{"compound": "amorphous InGaZnO4 of low density (5.53 g/cm³)", "system": "In atom (bonded to 5 O and 1 H; to 5 O without the defect; 2.30 Å from the defect) at interstitial H (charge -1; as H on metal; nearest metals In at 1.8 Å, In at 2.3 Å, Ga at 3.2 Å, Zn at 3.5 Å and Ga at 3.5 Å)", "method": "LAK on r2SCAN geometries", "remark": "such values missed their lab check, which had only other elements; a learned potential made the glass; usually not the lowest form at this charge", "quadrupole coupling C_Q of ¹¹⁵In [MHz]": 254}
{"compound": "In-Ga-Zn oxide (amorphous, 10:1:1 metal atomic ratio)", "system": "In atom (bonded to 6 O at 2.07 to 2.58 Å), no defects, quench #2", "method": "LAK on r2SCAN geometries", "remark": "such values missed their lab check, which had only other elements; a learned potential made the glass", "quadrupole coupling C_Q of ¹¹⁵In [MHz]": 287}
{"compound": "amorphous In-Ga-Zn oxide (In:Ga:Zn = 3:1:2)", "system": "In atom (bonded to 6 O; 2.62 Å from the defect) at interstitial H (charge +1; as a hydroxyl; nearest metals Zn at 2.3 Å, Zn at 2.4 Å, In at 2.6 Å, In at 2.6 Å and In at 2.8 Å)", "method": "r²SCAN", "remark": "such values missed their lab check, which had only other elements; a learned potential made the glass", "quadrupole coupling C_Q of ¹¹⁵In [MHz]": 238, "field-gradient asymmetry η": 0.35}
{"compound": "amorphous In-Ga-O with In:Ga = 1:1", "system": "In atom (bonded to 5 O and 1 H; to 6 O without the defect; 2.21 Å from the defect) at an O vacancy holding two H (charge 0; as two H on metals; the missing O was bonded to 2 In and 1 Ga; nearest metals Ga at 1.9 Å, In at 2.1 Å, In at 2.2 Å, Ga at 3.6 Å and In at 3.7 Å)", "method": "r²SCAN", "remark": "such values missed their lab check, which had only other elements; a learned potential made the glass", "quadrupole coupling C_Q of ¹¹⁵In [MHz]": 115, "field-gradient asymmetry η": 0.63}
{"compound": "In-Ga-Zn oxide (amorphous, 5:1:3 metal atomic ratio)", "system": "In atom (bonded to 5 O; 2.89 Å from the defect) at interstitial H (charge +1; as a hydroxyl; nearest metals Zn at 2.3 Å, In at 2.6 Å, In at 2.7 Å, In at 2.8 Å and In at 2.9 Å)", "method": "HSE06 on r2SCAN geometries", "remark": "such values missed their lab check, which had only other elements; a learned potential made the glass", "quadrupole coupling C_Q of ¹¹⁵In [MHz]": -201}
{"compound": "amorphous In-Ga-Zn oxide (In:Ga:Zn = 2:1:1)", "system": "In atom (bonded to 6 O; 3.38 Å from the defect) at an O vacancy holding one H (charge +1; as H on metal; the missing O was bonded to 1 In, 1 Ga and 2 Zn; nearest metals In at 1.9 Å, Zn at 2.0 Å, Zn at 2.1 Å, Ga at 2.2 Å and Ga at 3.6 Å)", "method": "HSE06 on r2SCAN geometries", "remark": "such values missed their lab check, which had only other elements; a learned potential made the glass; the sign means little, as η is near 1", "quadrupole coupling C_Q of ¹¹⁵In [MHz]": 133}
{"compound": "amorphous In2O3 (a-In2O3)", "system": "In atom (bonded to 6 O at 2.06 to 2.34 Å), no defects, quench #3", "method": "r2SCAN with semicore states", "remark": "such values missed their lab check, which had only other elements; a learned potential made the glass", "quadrupole coupling C_Q of ¹¹⁵In [MHz]": 212}
{"compound": "In-Ga-Zn oxide (amorphous, 3:1:1 metal atomic ratio)", "system": "In atom (bonded to 5 O; 3.84 Å from the defect) at an O vacancy (charge +2; the missing O was bonded to 2 In, 1 Ga and 1 Zn; nearest metals Zn at 2.1 Å, In at 2.5 Å, In at 2.5 Å, Ga at 2.7 Å and In at 3.5 Å)", "method": "LAK on r2SCAN geometries", "remark": "such values missed their lab check, which had only other elements; a learned potential made the glass; includes a lasting rearrangement of the glass", "quadrupole coupling C_Q of ¹¹⁵In [MHz]": 138}
{"compound": "In-Ga-Zn oxide (amorphous, 2:2:1 metal atomic ratio)", "system": "In atom (bonded to 6 O at 2.07 to 2.31 Å), no defects, quench #2", "method": "r2SCAN with semicore states", "remark": "such values missed their lab check, which had only other elements; a learned potential made the glass", "quadrupole coupling C_Q of ¹¹⁵In [MHz]": 168}
{"compound": "amorphous In-Zn oxide (In:Zn = 2:1)", "system": "In atom (bonded to 5 O; 3.06 Å from the defect) at interstitial H (charge +1; as a hydroxyl; nearest metals In at 2.6 Å, Zn at 2.6 Å, In at 2.7 Å, In at 3.1 Å and In at 3.2 Å)", "method": "r²SCAN", "remark": "such values missed their lab check, which had only other elements; a learned potential made the glass; includes a lasting rearrangement of the glass", "quadrupole coupling C_Q of ¹¹⁵In [MHz]": 262, "field-gradient asymmetry η": 0.63}
{"compound": "In-Ga-Zn oxide (amorphous, 3:2:1 metal atomic ratio)", "system": "In atom (with a share of the trapped electrons; neighbours O at 2.07, 2.18, 2.22, 2.31 and 2.48 Å; nearest metal In at 2.87 Å; 4.16 Å from the defect) at interstitial H (charge -1; as a hydroxyl; nearest metals Zn at 2.5 Å, Ga at 2.5 Å, In at 2.7 Å, In at 2.8 Å and Ga at 3.0 Å)", "method": "LAK on r2SCAN geometries", "remark": "such values missed their lab check, which had only other elements; a learned potential made the glass; metals trap two of the electrons, and in HSE06 such forms are almost never as stable as charge +1", "quadrupole coupling C_Q of ¹¹⁵In [MHz]": -280, "field-gradient asymmetry η": 0.74}
{"compound": "In-Ga-Zn oxide (amorphous, 4:2:3 metal atomic ratio)", "system": "In atom (bonded to 4 O; to 5 O without the defect; 3.08 Å from the defect) at an O vacancy (charge +2; the missing O was bonded to 2 In and 2 Zn; nearest metals Zn at 2.3 Å, In at 2.5 Å, Zn at 2.6 Å, In at 3.1 Å and In at 3.3 Å)", "method": "LAK on r2SCAN geometries", "remark": "such values missed their lab check, which had only other elements; a learned potential made the glass", "quadrupole coupling C_Q of ¹¹⁵In [MHz]": 356}
{"compound": "In-Ga-Zn oxide (amorphous, 2:1:2 metal atomic ratio)", "system": "In atom (bonded to 5 O; 3.92 Å from the defect) at an O vacancy holding one H (charge -1; as H on metal; the missing O was bonded to 3 In; nearest metals In at 2.1 Å, In at 2.1 Å, In at 2.2 Å, Ga at 3.3 Å and In at 3.3 Å)", "method": "HSE06 on r2SCAN geometries", "remark": "such values missed their lab check, which had only other elements; a learned potential made the glass; metals trap two of the electrons, and in HSE06 such forms are almost never as stable as charge +1", "quadrupole coupling C_Q of ¹¹⁵In [MHz]": 364}
{"compound": "amorphous In-Zn-O with In:Zn = 1:1", "system": "In atom (bonded to 5 O; 3.91 Å from the defect) at an O vacancy holding two H (charge 0; as two H on metals; the missing O was bonded to 2 In and 1 Zn; nearest metals Zn at 1.9 Å, In at 2.0 Å, In at 2.1 Å, In at 3.1 Å and In at 3.4 Å)", "method": "HSE06 on r2SCAN geometries", "remark": "such values missed their lab check, which had only other elements; a learned potential made the glass; includes a lasting rearrangement of the glass", "quadrupole coupling C_Q of ¹¹⁵In [MHz]": -222}
{"compound": "amorphous In-Ga-Zn oxide (In:Ga:Zn = 1:4:1)", "system": "In atom (bonded to 5 O at 2.08 to 2.20 Å), defect-free, quenched sample 2", "method": "r²SCAN", "remark": "such values missed their lab check, which had only other elements; a learned potential made the glass", "quadrupole coupling C_Q of ¹¹⁵In [MHz]": 91, "field-gradient asymmetry η": 0.88}
{"compound": "In-Ga-Zn oxide (amorphous, 5:1:6 metal atomic ratio)", "system": "In atom (bonded to 6 O at 2.09 to 2.32 Å), no defects, quench #4", "method": "HSE06 on r2SCAN geometries", "remark": "such values missed their lab check, which had only other elements; a learned potential made the glass; the sign means little, as η is near 1", "quadrupole coupling C_Q of ¹¹⁵In [MHz]": -97}